Relaxed structures from a DFT study of interstitial B at the coincidence interface of tetragonal MoSi2(110) with bcc Ta(110)

They can include metastable forms and reference structures, such as a clean host or a free molecule. Learned potentials proposed many of the starting structures, and made any amorphous part.

A periodic cell (BMo36Si72Ta56), relaxed in r2SCAN with the first 32 atoms held:
165
Lattice="-4.5389 7.8367 0 -9.0132 -7.8367 0 0 0 23.0665" pbc="T T T"
Ta -7.262 -4.161 19.727
Ta -6.916 -1.426 19.727
Ta -9.531 -0.243 19.727
Ta -9.186 2.493 19.727
Ta -10.165 -5.786 19.816
Ta -9.807 -2.971 19.803
Ta -4.37 -2.616 19.803
Ta -12.435 -1.868 19.816
Ta -1.448 -0.834 19.837
Ta -4.012 0.199 19.816
Ta -12.077 0.948 19.803
Ta -6.64 1.302 19.803
Ta -3.717 3.084 19.837
Ta -6.282 4.118 19.816
Si -9.293 -4.247 22.044
Si -4.885 -1.34 22.044
Si -11.562 -0.328 22.044
Si -7.155 2.578 22.044
Si -7.066 -5.446 22.104
Si -4.842 -4.059 22.104
Mo -7.089 -2.794 22.148
Si -9.336 -1.528 22.104
Si -7.111 -0.141 22.104
Si -2.608 -0.109 22.122
Mo -9.358 1.125 22.148
Si -2.557 2.359 22.122
Si -4.878 3.809 22.122
Si -4.826 6.277 22.122
Mo -9.31 -6.772 22.207
Mo -11.579 -2.854 22.207
Mo -4.868 1.185 22.207
Mo -7.137 5.104 22.207
Si -8.211 -6.076 1.315
Mo -10.466 -4.769 1.322
Mo -5.962 -4.751 1.289
Si -8.214 -3.463 1.292
Si -10.48 -2.158 1.315
Si -5.979 -2.121 1.293
Mo -12.736 -0.85 1.321
Mo -8.231 -0.833 1.29
Mo -3.728 -0.816 1.321
Si -10.483 0.456 1.291
Si -5.982 0.493 1.315
Si -1.459 0.475 1.325
Si -8.248 1.797 1.292
Si -3.722 1.777 1.328
Mo -5.997 3.102 1.321
Si -8.252 4.411 1.313
Si -3.728 4.393 1.325
Si -5.992 5.696 1.326
Mo -9.347 -6.71 3.577
Si -7.081 -5.394 3.567
Si -9.364 -4.102 3.57
Si -4.856 -4.104 3.568
Mo -11.616 -2.791 3.576
Mo -7.103 -2.79 3.57
Si -9.349 -1.477 3.568
Si -4.844 -1.479 3.571
Si -11.632 -0.184 3.566
Si -7.124 -0.186 3.57
Si -2.608 -0.186 3.572
Mo -9.372 1.128 3.568
Mo -4.861 1.128 3.579
Si -7.113 2.439 3.568
Si -2.589 2.44 3.572
Si -4.876 3.731 3.572
Mo -7.131 5.045 3.577
Si -4.858 6.358 3.567
Si -8.237 -6.058 5.831
Mo -10.489 -4.749 5.825
Mo -5.975 -4.748 5.838
Si -8.222 -3.435 5.838
Si -10.504 -2.143 5.83
Si -5.999 -2.144 5.841
Mo -12.758 -0.831 5.819
Mo -8.244 -0.83 5.839
Mo -3.734 -0.831 5.83
Si -10.489 0.487 5.829
Si -5.984 0.481 5.842
Si -1.462 0.483 5.827
Si -8.265 1.775 5.839
Si -3.748 1.773 5.835
Mo -6.003 3.087 5.828
Si -8.256 4.399 5.834
Si -3.728 4.4 5.826
Si -6.022 5.692 5.824
Si -4.89 6.346 8.044
Mo -9.354 -6.721 8.068
Si -7.102 -5.415 8.111
Si -9.368 -4.111 8.091
Si -4.865 -4.075 8.115
Mo -11.62 -2.807 8.074
Mo -7.119 -2.782 8.124
Si -9.368 -1.495 8.101
Si -4.87 -1.462 8.098
Si -11.628 -0.188 8.054
Si -7.135 -0.16 8.129
Si -2.607 -0.176 8.081
Mo -9.383 1.132 8.121
Mo -4.883 1.148 8.094
Si -2.611 2.434 8.079
Si -7.137 2.454 8.104
Si -4.884 3.74 8.06
Mo -7.153 5.06 8.084
Mo -12.783 -0.847 10.201
Mo -10.471 -4.816 10.263
Mo -5.983 -4.738 10.322
Mo -8.28 -0.835 10.343
Mo -3.757 -0.775 10.266
Mo -6.011 3.143 10.276
Si -3.721 4.272 10.319
Si -6.077 5.76 10.336
Si -8.192 -6.19 10.422
Si -8.24 -3.495 10.382
Si -10.448 -2.296 10.432
Si -6.026 -2.093 10.404
Si -1.439 0.403 10.365
Si -10.517 0.467 10.359
Si -6.046 0.612 10.447
Si -8.285 1.821 10.408
Si -3.753 1.823 10.379
Si -8.323 4.533 10.439
B -12.16 -2.168 11.736
Ta -8.608 -4.965 12.683
Ta -11.235 -3.943 12.724
Ta -2.925 -1.741 12.678
Ta -10.726 -0.94 12.728
Ta -5.464 -0.65 12.705
Ta -13.489 0.036 12.666
Ta -2.553 1.076 12.654
Ta -10.59 1.759 12.742
Ta -5.134 2.13 12.686
Ta -7.742 3.278 12.698
Ta -4.971 4.963 12.678
Ta -5.732 -3.386 12.78
Ta -8.273 -2.222 12.76
Ta -7.976 0.55 12.787
Ta -10.13 -5.871 15.04
Ta -7.23 -4.2 15.106
Ta -9.804 -3.064 15.097
Ta -4.317 -2.523 15.129
Ta -12.395 -1.949 15.092
Ta -6.88 -1.397 15.119
Ta -1.413 -0.844 15.078
Ta -9.463 -0.264 15.146
Ta -3.982 0.271 15.082
Ta -12.068 0.848 15.088
Ta -6.576 1.389 15.125
Ta -9.157 2.527 15.113
Ta -3.693 3.076 15.096
Ta -6.28 4.179 15.101
Ta -9.01 -7.822 17.422
Ta -8.695 -5.024 17.39
Ta -11.282 -3.9 17.425
Ta -5.772 -3.355 17.409
Ta -8.386 -2.24 17.402
Ta -2.861 -1.68 17.435
Ta -10.97 -1.1 17.401
Ta -5.45 -0.57 17.404
Ta -8.034 0.566 17.415
Ta -2.559 1.125 17.402
Ta -10.655 1.685 17.401
Ta -5.128 2.233 17.431
Ta -7.722 3.353 17.404
Ta -4.832 5.046 17.411

A slab (BMo36Si72Ta56), relaxed in r2SCAN with the first 32 atoms held:
165
Lattice="-4.5389 7.8367 0 -9.0132 -7.8367 0 0 0 33.63" pbc="T T F"
Ta -7.262 -4.16 13.429
Ta -6.917 -1.425 13.429
Ta -9.532 -0.241 13.429
Ta -9.186 2.494 13.429
Ta -10.166 -5.785 13.518
Ta -9.808 -2.969 13.505
Ta -4.371 -2.615 13.505
Ta -12.436 -1.866 13.518
Ta -1.448 -0.833 13.539
Ta -4.013 0.201 13.518
Ta -12.078 0.949 13.505
Ta -6.64 1.304 13.505
Ta -3.718 3.086 13.539
Ta -6.283 4.119 13.518
Si -9.293 -4.246 15.746
Si -4.886 -1.339 15.746
Si -11.563 -0.327 15.746
Si -7.155 2.58 15.746
Si -7.067 -5.445 15.807
Si -4.843 -4.058 15.807
Mo -7.089 -2.792 15.85
Si -9.337 -1.526 15.807
Si -7.112 -0.139 15.807
Si -2.609 -0.108 15.824
Mo -9.359 1.126 15.85
Si -2.557 2.36 15.824
Si -4.878 3.811 15.824
Si -4.827 6.279 15.824
Mo -9.31 -6.771 15.909
Mo -11.58 -2.852 15.909
Mo -4.868 1.186 15.909
Mo -7.138 5.105 15.909
B -9.202 2.527 5.844
Ta -5.766 -3.402 6.436
Ta -8.102 0.619 6.436
Ta -10.976 1.503 6.448
Ta -8.827 -5.02 6.503
Ta -11.272 -3.915 6.507
Ta -8.431 -2.252 6.462
Ta -2.843 -1.557 6.483
Ta -11.032 -1.229 6.487
Ta -5.442 -0.531 6.471
Ta -0.027 -0.005 6.51
Ta -2.599 1.12 6.518
Ta -5.043 2.233 6.5
Ta -7.433 3.55 6.461
Ta -4.833 5.047 6.521
Ta -9.203 2.524 8.604
Ta -7.252 -4.205 8.713
Ta -4.329 -2.512 8.716
Ta -6.936 -1.395 8.675
Ta -9.539 -0.272 8.708
Ta -6.615 1.417 8.719
Ta -9.826 -3.067 8.796
Ta -1.446 -0.821 8.829
Ta -4.047 0.28 8.806
Ta -12.159 0.818 8.848
Ta -1.154 1.965 8.836
Ta -3.701 3.085 8.838
Ta -3.411 5.87 8.828
Ta -6.251 4.23 8.857
Ta -8.695 -5.004 11.101
Ta -5.776 -3.362 11.062
Ta -8.372 -2.227 11.078
Ta -2.899 -1.695 11.136
Ta -10.957 -1.087 11.099
Ta -5.499 -0.584 11.08
Ta -8.06 0.576 11.063
Ta -2.592 1.124 11.139
Ta -10.648 1.692 11.076
Ta -5.164 2.217 11.139
Ta -7.762 3.338 11.077
Ta -4.856 5.042 11.144
Ta -0.021 0.025 11.162
Ta -2.283 3.942 11.158
Si -8.206 -6.077 18.088
Mo -10.46 -4.769 18.095
Mo -5.955 -4.751 18.062
Si -8.208 -3.463 18.064
Si -10.475 -2.159 18.087
Si -5.971 -2.121 18.064
Mo -12.73 -0.85 18.095
Mo -8.224 -0.833 18.062
Mo -3.719 -0.815 18.095
Si -10.478 0.455 18.064
Si -5.974 0.493 18.087
Si -1.452 0.475 18.1
Si -8.24 1.798 18.064
Si -3.714 1.777 18.1
Mo -5.988 3.103 18.095
Si -8.243 4.411 18.087
Si -3.721 4.394 18.1
Si -5.983 5.696 18.1
Si -7.071 -5.397 20.343
Si -9.351 -4.103 20.348
Si -4.839 -4.104 20.343
Mo -7.09 -2.792 20.34
Si -9.34 -1.479 20.343
Si -4.828 -1.48 20.348
Si -11.621 -0.185 20.348
Si -7.109 -0.186 20.343
Mo -9.359 1.127 20.34
Si -7.098 2.438 20.348
Mo -9.334 -6.71 20.354
Mo -11.604 -2.792 20.354
Si -2.591 -0.186 20.352
Mo -4.845 1.127 20.353
Si -2.575 2.439 20.352
Si -4.86 3.732 20.352
Mo -7.114 5.045 20.354
Si -4.845 6.358 20.352
Si -8.217 -6.061 22.613
Mo -10.471 -4.75 22.608
Mo -5.955 -4.75 22.605
Si -8.208 -3.439 22.609
Si -10.486 -2.143 22.613
Si -5.972 -2.144 22.609
Mo -12.741 -0.832 22.608
Mo -8.225 -0.832 22.605
Mo -3.709 -0.833 22.608
Si -10.478 0.479 22.609
Si -5.963 0.479 22.613
Si -1.444 0.479 22.615
Si -8.241 1.775 22.609
Si -3.723 1.775 22.615
Mo -5.978 3.086 22.608
Si -8.233 4.397 22.613
Si -3.713 4.397 22.615
Si -5.992 5.693 22.615
Mo -9.338 -6.709 24.855
Si -7.067 -5.393 24.893
Si -9.36 -4.106 24.895
Si -4.844 -4.107 24.893
Mo -11.607 -2.791 24.855
Mo -7.09 -2.791 24.852
Si -9.336 -1.475 24.893
Si -4.82 -1.476 24.895
Si -11.63 -0.188 24.895
Si -7.113 -0.189 24.893
Si -2.596 -0.189 24.896
Mo -9.359 1.127 24.852
Mo -4.843 1.127 24.855
Si -7.089 2.443 24.894
Si -2.571 2.443 24.896
Si -4.866 3.73 24.896
Mo -7.112 5.045 24.855
Si -4.84 6.361 24.896
Mo -5.955 -4.75 27.045
Mo -10.472 -4.75 27.047
Mo -12.742 -0.831 27.047
Mo -8.225 -0.832 27.045
Mo -3.708 -0.832 27.047
Mo -5.977 3.086 27.046
Si -8.235 -6.078 27.13
Si -8.192 -3.422 27.128
Si -10.504 -2.159 27.13
Si -5.988 -2.16 27.128
Si -10.462 0.496 27.128
Si -5.945 0.496 27.13
Si -1.427 0.497 27.13
Si -8.257 1.759 27.128
Si -3.74 1.758 27.13
Si -8.215 4.414 27.13
Si -3.697 4.415 27.13
Si -6.009 5.677 27.13

A slab (BMo36Si72Ta56), relaxed in r2SCAN with the first 32 atoms held:
165
Lattice="-4.5389 7.8367 0 -9.0132 -7.8367 0 0 0 33.63" pbc="T T F"
Ta -7.262 -4.16 13.429
Ta -6.917 -1.425 13.429
Ta -9.532 -0.241 13.429
Ta -9.186 2.494 13.429
Ta -10.166 -5.785 13.518
Ta -9.808 -2.969 13.505
Ta -4.371 -2.615 13.505
Ta -12.436 -1.866 13.518
Ta -1.448 -0.833 13.539
Ta -4.013 0.201 13.518
Ta -12.078 0.949 13.505
Ta -6.64 1.304 13.505
Ta -3.718 3.086 13.539
Ta -6.283 4.119 13.518
Si -9.293 -4.246 15.746
Si -4.886 -1.339 15.746
Si -11.563 -0.327 15.746
Si -7.155 2.58 15.746
Si -7.067 -5.445 15.807
Si -4.843 -4.058 15.807
Mo -7.089 -2.792 15.85
Si -9.337 -1.526 15.807
Si -7.112 -0.139 15.807
Si -2.609 -0.108 15.824
Mo -9.359 1.126 15.85
Si -2.557 2.36 15.824
Si -4.878 3.811 15.824
Si -4.827 6.279 15.824
Mo -9.31 -6.771 15.909
Mo -11.58 -2.852 15.909
Mo -4.868 1.186 15.909
Mo -7.138 5.105 15.909
Ta -8.697 -5.039 6.498
Ta -5.798 -3.35 6.491
Ta -8.382 -2.234 6.491
Ta -2.896 -1.664 6.495
Ta -10.967 -1.12 6.498
Ta -5.482 -0.545 6.498
Ta -8.067 0.569 6.491
Ta -2.583 1.126 6.505
Ta -10.651 1.684 6.491
Ta -5.166 2.254 6.495
Ta -7.752 3.373 6.498
Ta -2.27 3.916 6.495
Ta -4.852 5.045 6.505
Ta -4.539 7.835 6.495
Ta -10.146 -5.874 8.774
Ta -7.247 -4.191 8.76
Ta -9.834 -3.075 8.764
Ta -4.346 -2.509 8.764
Ta -12.416 -1.955 8.774
Ta -6.932 -1.393 8.76
Ta -1.448 -0.833 8.776
Ta -9.517 -0.272 8.76
Ta -4.033 0.29 8.774
Ta -12.103 0.844 8.764
Ta -6.615 1.409 8.764
Ta -9.201 2.525 8.76
Ta -3.718 3.086 8.776
Ta -6.302 4.208 8.774
Ta -8.708 -5.015 11.094
Ta -5.781 -3.348 11.096
Ta -8.399 -2.236 11.096
Ta -2.878 -1.686 11.132
Ta -10.978 -1.096 11.094
Ta -5.471 -0.569 11.094
Ta -0.019 0.021 11.132
Ta -8.05 0.57 11.096
Ta -2.583 1.127 11.113
Ta -10.668 1.683 11.096
Ta -5.147 2.232 11.132
Ta -7.74 3.349 11.094
Ta -2.288 3.939 11.132
Ta -4.853 5.045 11.113
Si -8.206 -6.076 18.089
Mo -10.461 -4.768 18.092
Mo -5.955 -4.751 18.061
Si -8.208 -3.463 18.064
Si -10.476 -2.158 18.088
Si -5.97 -2.121 18.064
Mo -12.73 -0.85 18.094
Mo -8.224 -0.833 18.061
Mo -3.718 -0.816 18.094
Si -10.479 0.455 18.064
Si -5.973 0.492 18.088
Si -1.452 0.476 18.102
Si -8.241 1.797 18.064
Si -3.714 1.777 18.101
Mo -5.988 3.102 18.092
Si -8.242 4.411 18.089
Si -3.722 4.394 18.101
Si -5.983 5.696 18.102
Si -7.072 -5.398 20.343
Si -9.352 -4.103 20.345
Si -4.838 -4.104 20.343
Mo -7.088 -2.791 20.337
Si -9.341 -1.479 20.342
Si -7.108 -0.187 20.342
Mo -9.361 1.126 20.337
Si -7.097 2.437 20.345
Mo -9.336 -6.709 20.352
Mo -11.605 -2.792 20.352
Si -4.825 -1.48 20.351
Si -11.624 -0.185 20.351
Si -2.589 -0.187 20.357
Mo -4.844 1.126 20.351
Si -2.576 2.439 20.352
Si -4.86 3.732 20.352
Mo -7.113 5.044 20.352
Si -4.846 6.359 20.357
Si -8.222 -6.06 22.619
Mo -5.955 -4.751 22.6
Mo -10.473 -4.746 22.604
Si -8.206 -3.436 22.601
Si -10.489 -2.138 22.613
Si -5.965 -2.143 22.609
Mo -12.749 -0.829 22.611
Mo -8.224 -0.833 22.598
Mo -3.7 -0.836 22.611
Si -10.484 0.477 22.609
Si -5.96 0.473 22.612
Si -1.443 0.48 22.627
Si -8.243 1.771 22.601
Si -3.719 1.769 22.614
Mo -5.976 3.081 22.604
Si -8.227 4.395 22.619
Si -3.717 4.403 22.614
Si -5.993 5.692 22.627
Mo -11.612 -2.775 24.846
Mo -7.081 -2.784 24.842
Mo -9.368 1.119 24.842
Mo -4.837 1.109 24.846
Mo -9.335 -6.686 24.869
Si -7.072 -5.388 24.884
Si -9.356 -4.08 24.868
Si -4.838 -4.113 24.884
Si -9.339 -1.474 24.891
Si -4.801 -1.484 24.902
Si -11.647 -0.181 24.902
Si -7.109 -0.191 24.891
Si -2.579 -0.19 24.935
Si -7.093 2.414 24.868
Si -2.577 2.452 24.882
Si -4.859 3.719 24.882
Mo -7.114 5.021 24.869
Si -4.856 6.362 24.935
Mo -5.955 -4.751 27.032
Mo -10.467 -4.642 27.009
Mo -8.224 -0.832 27.044
Mo -5.982 2.977 27.009
Si -8.232 -5.978 27.149
Si -8.183 -3.414 27.102
Si -10.56 -2.066 27.125
Si -5.953 -2.145 27.109
Mo -12.846 -0.847 27.105
Mo -3.604 -0.818 27.104
Si -5.889 0.401 27.124
Si -10.496 0.48 27.109
Si -8.266 1.749 27.102
Si -3.746 1.798 27.123
Si -8.217 4.314 27.149
Si -3.69 4.374 27.123
Si -1.454 0.793 27.232
Si -5.983 5.378 27.233
B -1.448 -0.832 28.158

A slab (BMo36Si72Ta56), relaxed in r2SCAN with the first 32 atoms held:
165
Lattice="-4.5389 7.8367 0 -9.0132 -7.8367 0 0 0 33.63" pbc="T T F"
Ta -7.262 -4.16 13.429
Ta -6.917 -1.425 13.429
Ta -9.532 -0.241 13.429
Ta -9.186 2.494 13.429
Ta -10.166 -5.785 13.518
Ta -9.808 -2.969 13.505
Ta -4.371 -2.615 13.505
Ta -12.436 -1.866 13.518
Ta -1.448 -0.833 13.539
Ta -4.013 0.201 13.518
Ta -12.078 0.949 13.505
Ta -6.64 1.304 13.505
Ta -3.718 3.086 13.539
Ta -6.283 4.119 13.518
Si -9.293 -4.246 15.746
Si -4.886 -1.339 15.746
Si -11.563 -0.327 15.746
Si -7.155 2.58 15.746
Si -7.067 -5.445 15.807
Si -4.843 -4.058 15.807
Mo -7.089 -2.792 15.85
Si -9.337 -1.526 15.807
Si -7.112 -0.139 15.807
Si -2.609 -0.108 15.824
Mo -9.359 1.126 15.85
Si -2.557 2.36 15.824
Si -4.878 3.811 15.824
Si -4.827 6.279 15.824
Mo -9.31 -6.771 15.909
Mo -11.58 -2.852 15.909
Mo -4.868 1.186 15.909
Mo -7.138 5.105 15.909
B -1.449 -0.832 5.74
Ta -2.553 1.071 6.433
Ta -4.883 5.101 6.433
Ta -8.648 -4.933 6.485
Ta -11.249 -3.902 6.458
Ta -5.818 -3.353 6.501
Ta -8.399 -2.239 6.498
Ta -3.186 -1.833 6.478
Ta -10.857 -1.136 6.499
Ta -5.593 -0.529 6.499
Ta -13.264 0.168 6.478
Ta -8.05 0.574 6.498
Ta -10.631 1.687 6.501
Ta -5.2 2.237 6.458
Ta -7.801 3.268 6.485
Ta -10.133 -5.878 8.723
Ta -12.417 -1.947 8.727
Ta -1.449 -0.833 8.667
Ta -4.032 0.281 8.727
Ta -3.718 3.086 8.687
Ta -6.316 4.212 8.723
Ta -7.243 -4.181 8.801
Ta -9.847 -3.083 8.786
Ta -4.398 -2.533 8.841
Ta -6.95 -1.393 8.809
Ta -9.499 -0.272 8.809
Ta -12.051 0.867 8.841
Ta -6.602 1.417 8.786
Ta -9.206 2.515 8.801
Ta -8.722 -5.02 11.092
Ta -5.788 -3.345 11.119
Ta -8.406 -2.237 11.118
Ta -2.865 -1.68 11.119
Ta -10.99 -1.113 11.096
Ta -5.459 -0.553 11.096
Ta -0.032 0.014 11.119
Ta -8.043 0.571 11.118
Ta -2.576 1.114 11.085
Ta -10.661 1.68 11.119
Ta -5.124 2.247 11.112
Ta -7.726 3.354 11.092
Ta -2.312 3.925 11.112
Ta -4.86 5.057 11.085
Si -8.206 -6.077 18.088
Mo -10.46 -4.769 18.095
Mo -5.955 -4.751 18.062
Si -8.208 -3.463 18.064
Si -10.475 -2.159 18.087
Si -5.971 -2.121 18.064
Mo -12.73 -0.851 18.095
Mo -8.224 -0.833 18.062
Mo -3.719 -0.815 18.095
Si -10.478 0.455 18.064
Si -5.974 0.493 18.087
Si -1.452 0.475 18.1
Si -8.24 1.797 18.064
Si -3.714 1.777 18.1
Mo -5.988 3.103 18.095
Si -8.243 4.411 18.087
Si -3.721 4.394 18.1
Si -5.984 5.696 18.1
Si -7.071 -5.398 20.343
Si -9.351 -4.104 20.348
Si -4.839 -4.105 20.342
Mo -7.09 -2.792 20.34
Si -9.34 -1.479 20.342
Si -4.828 -1.481 20.348
Si -11.621 -0.185 20.348
Si -7.108 -0.187 20.342
Mo -9.359 1.126 20.34
Si -7.097 2.438 20.348
Mo -9.334 -6.711 20.353
Mo -11.604 -2.793 20.353
Si -2.591 -0.186 20.352
Mo -4.845 1.127 20.353
Si -2.575 2.439 20.352
Si -4.86 3.732 20.352
Mo -7.114 5.045 20.353
Si -4.845 6.357 20.352
Si -8.216 -6.062 22.613
Mo -10.471 -4.751 22.608
Mo -5.955 -4.751 22.605
Si -8.208 -3.44 22.609
Si -10.486 -2.144 22.613
Si -5.971 -2.145 22.609
Mo -12.74 -0.833 22.608
Mo -8.224 -0.833 22.605
Mo -3.708 -0.834 22.608
Si -10.477 0.478 22.609
Si -5.963 0.478 22.613
Si -1.444 0.478 22.615
Si -8.241 1.774 22.609
Si -3.722 1.774 22.615
Mo -5.978 3.085 22.608
Si -8.232 4.396 22.613
Si -3.713 4.396 22.615
Si -5.992 5.692 22.615
Mo -9.337 -6.71 24.855
Si -7.066 -5.395 24.893
Si -9.36 -4.108 24.894
Si -4.844 -4.108 24.893
Mo -11.606 -2.792 24.855
Mo -7.09 -2.792 24.852
Si -9.336 -1.477 24.893
Si -4.819 -1.477 24.894
Si -11.629 -0.19 24.894
Si -7.113 -0.19 24.893
Si -2.596 -0.19 24.896
Mo -9.359 1.126 24.852
Mo -4.842 1.126 24.855
Si -7.089 2.441 24.894
Si -2.57 2.442 24.896
Si -4.865 3.728 24.896
Mo -7.111 5.044 24.855
Si -4.84 6.36 24.896
Mo -10.472 -4.751 27.046
Mo -5.955 -4.752 27.045
Mo -12.741 -0.833 27.046
Mo -8.224 -0.833 27.045
Mo -3.707 -0.834 27.046
Mo -5.977 3.084 27.046
Si -8.234 -6.079 27.13
Si -8.192 -3.424 27.128
Si -10.504 -2.161 27.13
Si -5.987 -2.161 27.128
Si -10.461 0.495 27.128
Si -5.945 0.494 27.13
Si -1.427 0.495 27.13
Si -8.257 1.757 27.128
Si -3.739 1.757 27.13
Si -8.214 4.413 27.13
Si -3.696 4.413 27.13
Si -6.009 5.675 27.13

A slab (BMo36Si72Ta56), relaxed in r2SCAN with the first 32 atoms held:
165
Lattice="-4.5389 7.8367 0 -9.0132 -7.8367 0 0 0 33.63" pbc="T T F"
Ta -7.262 -4.16 13.429
Ta -6.917 -1.425 13.429
Ta -9.532 -0.241 13.429
Ta -9.186 2.494 13.429
Ta -10.166 -5.785 13.518
Ta -9.808 -2.969 13.505
Ta -4.371 -2.615 13.505
Ta -12.436 -1.866 13.518
Ta -1.448 -0.833 13.539
Ta -4.013 0.201 13.518
Ta -12.078 0.949 13.505
Ta -6.64 1.304 13.505
Ta -3.718 3.086 13.539
Ta -6.283 4.119 13.518
Si -9.293 -4.246 15.746
Si -4.886 -1.339 15.746
Si -11.563 -0.327 15.746
Si -7.155 2.58 15.746
Si -7.067 -5.445 15.807
Si -4.843 -4.058 15.807
Mo -7.089 -2.792 15.85
Si -9.337 -1.526 15.807
Si -7.112 -0.139 15.807
Si -2.609 -0.108 15.824
Mo -9.359 1.126 15.85
Si -2.557 2.36 15.824
Si -4.878 3.811 15.824
Si -4.827 6.279 15.824
Mo -9.31 -6.771 15.909
Mo -11.58 -2.852 15.909
Mo -4.868 1.186 15.909
Mo -7.138 5.105 15.909
Ta -8.697 -5.039 6.498
Ta -5.798 -3.35 6.491
Ta -8.382 -2.234 6.491
Ta -2.897 -1.663 6.495
Ta -10.966 -1.121 6.498
Ta -5.482 -0.545 6.498
Ta -8.067 0.569 6.491
Ta -2.583 1.127 6.505
Ta -10.651 1.684 6.491
Ta -5.166 2.255 6.495
Ta -7.752 3.373 6.498
Ta -2.27 3.916 6.495
Ta -4.853 5.045 6.505
Ta -4.539 7.835 6.495
Ta -10.146 -5.874 8.774
Ta -7.247 -4.191 8.76
Ta -9.834 -3.075 8.763
Ta -4.346 -2.509 8.763
Ta -12.416 -1.955 8.774
Ta -6.932 -1.393 8.76
Ta -1.448 -0.833 8.776
Ta -9.517 -0.273 8.76
Ta -4.033 0.29 8.774
Ta -12.103 0.844 8.763
Ta -6.615 1.409 8.763
Ta -9.202 2.525 8.76
Ta -3.718 3.086 8.776
Ta -6.303 4.208 8.774
Ta -8.708 -5.015 11.094
Ta -5.781 -3.348 11.096
Ta -8.399 -2.236 11.096
Ta -2.878 -1.687 11.132
Ta -10.978 -1.096 11.094
Ta -5.471 -0.569 11.094
Ta -0.019 0.021 11.132
Ta -8.05 0.57 11.096
Ta -2.583 1.127 11.113
Ta -10.668 1.683 11.096
Ta -5.147 2.232 11.132
Ta -7.741 3.349 11.094
Ta -2.288 3.94 11.132
Ta -4.853 5.045 11.113
Si -8.206 -6.077 18.089
Mo -10.46 -4.768 18.096
Mo -5.955 -4.751 18.061
Si -8.21 -3.463 18.064
Si -10.476 -2.159 18.09
Si -5.971 -2.121 18.063
Mo -12.73 -0.85 18.096
Mo -8.225 -0.833 18.061
Mo -3.718 -0.815 18.093
Si -10.48 0.454 18.064
Si -5.973 0.493 18.086
Si -1.451 0.476 18.101
Si -8.241 1.797 18.062
Si -3.712 1.779 18.1
Mo -5.987 3.103 18.093
Si -8.243 4.412 18.087
Si -3.72 4.394 18.102
Si -5.982 5.697 18.101
Si -7.073 -5.398 20.342
Si -4.84 -4.105 20.339
Mo -7.092 -2.792 20.338
Si -9.345 -1.482 20.344
Si -4.828 -1.48 20.344
Si -7.109 -0.187 20.336
Mo -9.361 1.125 20.337
Si -7.097 2.439 20.341
Mo -9.335 -6.71 20.356
Si -9.353 -4.104 20.354
Mo -11.604 -2.792 20.357
Si -11.623 -0.187 20.353
Si -2.588 -0.185 20.351
Mo -4.843 1.129 20.35
Si -2.573 2.441 20.357
Si -4.855 3.736 20.353
Mo -7.112 5.046 20.351
Si -4.843 6.358 20.358
Si -8.218 -6.062 22.619
Mo -5.956 -4.752 22.596
Mo -10.473 -4.746 22.616
Si -8.213 -3.444 22.612
Si -10.498 -2.151 22.637
Si -5.97 -2.144 22.6
Mo -12.739 -0.836 22.616
Mo -8.227 -0.834 22.596
Mo -3.707 -0.832 22.6
Si -10.486 0.476 22.61
Si -5.961 0.479 22.597
Si -1.442 0.479 22.621
Si -8.243 1.773 22.593
Si -3.714 1.778 22.615
Mo -5.975 3.087 22.6
Si -8.233 4.397 22.605
Si -3.701 4.405 22.639
Si -5.988 5.698 22.618
Mo -9.338 -6.709 24.842
Mo -7.084 -2.791 24.838
Mo -9.36 1.128 24.834
Mo -4.841 1.125 24.836
Mo -7.118 5.045 24.841
Si -7.08 -5.401 24.889
Si -9.361 -4.106 24.935
Si -4.846 -4.106 24.88
Mo -11.607 -2.791 24.921
Si -9.321 -1.469 24.864
Si -4.817 -1.477 24.881
Si -11.631 -0.192 24.933
Si -7.095 -0.182 24.852
Si -2.583 -0.182 24.892
Si -7.107 2.435 24.854
Si -2.57 2.445 24.933
Si -4.881 3.723 24.867
Si -4.839 6.359 24.937
Mo -5.963 -4.753 27.024
Mo -8.149 -0.799 27.008
Mo -3.7 -0.831 27.026
Mo -6.053 3.052 27.01
Si -8.265 -6.087 27.132
Mo -10.485 -4.732 27.11
Si -8.133 -3.416 27.141
Si -5.966 -2.159 27.113
Mo -12.729 -0.849 27.111
Si -10.43 0.529 27.138
Si -5.918 0.494 27.117
Si -1.396 0.505 27.132
Si -3.771 1.723 27.139
Si -8.283 1.758 27.116
Si -8.236 4.412 27.115
Si -6.068 5.668 27.143
Si -10.224 -1.992 27.199
Si -3.975 4.242 27.201
B -11.608 -2.788 28.144
